Simulation summary

Experimentally, TiN (Fm-3m) has a work function of 3.74 eV (approximate value). The (001) surface plane of δ-titanium(III) nitride (12.6 Å film) was studied in PBE, where its WF equals 2.87 eV.